DFT results

## amorphous Ga-Zn oxide (Ga:Zn = 2:1), Zn atom (with a share of the trapped electrons; neighbours O at 1.93, 1.97 and 2.16 Å; nearest metal Ga at 2.37 Å; 4.59 Å from the defect) at an O vacancy holding one H (charge -1; as H on metal; the missing O was bonded to 2 Ga and 1 Zn; nearest metals Zn at 1.8 Å, Ga at 1.8 Å, Ga at 2.4 Å, Ga at 3.0 Å and Ga at 3.2 Å)
HSE06 ΔSCF on r²SCAN geometries results
remark: not checked against measurements; a learned potential made the glass; it may ionize in a larger cell; metals trap two of the electrons; without the cell's charged background, about 0.2 eV higher per unit of positive charge
core-level Zn 2p binding-energy shift (relative to its element's mean in the defect-free film): -0.68 eV